Simulation summary

Q: What does r²SCAN+rVV10 on rescaled rev-vdW-DF2 geometries give for Br in place of one Si atom 1.4 Å below the Si-terminated NiSi2(111) surface (Br relaxes off the site) (remark: the same calculation in rev-vdW-DF2 missed its lab check on pure metals; metastable, as the impurity lies over 1 eV lower away from the site)?
A: The substitution energy (Br taken from gaseous HBr minus ½ H2, Si returned to solid Si) is 3.56 eV and the segregation energy (from the like site 4.6 Å deep, negative if this site is favored) is -0.37 eV.

Task: estimate the RPBE//rev-vdW-DF2 result for the reaction SiCl2OCH(CH3)2* → CH3CH(CH3)O* + SiCl2* on Si-terminated C49-TiSi2(021) (axes a < c < b) (remark: not checked against measurements).
Answer: reaction energy (each species adsorbed separately) -0.37 eV

Q: What does HSE06 + Boltzmann transport with a constant relaxation time give for B33 HfPt (r2SCAN structure, axes a < c < b) (remark: the same calculation in r2SCAN missed its lab check on Hall coefficients for a constant mean free path; the lattice has imaginary phonons at 295 K in one or more functionals)?
A: The ordinary weak-field Hall coefficient at 295 K (negative if electron-like) (field along a) is -6.72 ×10⁻¹⁰ m³/C, the ordinary weak-field Hall coefficient at 295 K (negative if electron-like) (field along b) is -1.33 ×10⁻¹⁰ m³/C, the ordinary weak-field Hall coefficient at 295 K (negative if electron-like) (field along c) is -4.37 ×10⁻¹⁰ m³/C and the ordinary weak-field Hall coefficient at 295 K (negative if electron-like) (averaged over directions) is -4.14 ×10⁻¹⁰ m³/C.

Q: What does LAK on r²SCAN geometries give for an In atom (bonded to 6 O; 3.86 Å from the defect) at an O vacancy holding one H (charge -1; as H on metal; the missing O was bonded to 2 In, 1 Ga and 1 Zn; nearest metals In at 1.8 Å, In at 1.9 Å, In at 2.7 Å, In at 3.3 Å and Ga at 3.6 Å) in amorphous multicomponent oxide with In, Ga and Zn cations in a mole ratio of 5:1:3 (remark: such values missed their lab check, which had only other elements; a learned potential made the glass; it may ionize in a larger cell; metals trap two of the electrons, and in HSE06 such forms are almost never as stable as charge +1)?
A: The quadrupole coupling C_Q of ¹¹⁵In is 219 MHz.